Compound & Space group & Method & Remark & Density of states within about 0.4 eV of the Fermi level [states/eV per atom] & Spin polarisation near the Fermi level [%] & Largest spin moment on one atom [μB] \\
\hline
Mn2Fe4PdNi5 & P2/m & r²SCAN & doubtful: it relaxed to a cell whose proportions differ from the given one's by over 8% & 0.594 & -51.73 & 3.789 \\